formula; space group; system; functional; calculated band gap Eg [eV]
HgSnBi2; Fm-3m; -; HISS+SOC; 0.00
Pb3Se2Te; P-3m1; -; HSE06; 0.94
La-Ru-Pd compound La2RuPd; Fm-3m, cubic; (110)-oriented surface, 12.6 Å film; optB88-vdW; 0.00
IrGeSe; -; thin film exposing the (001) face, about 14 Å thick (on the ordered crystal's own axes); HISS; 0.00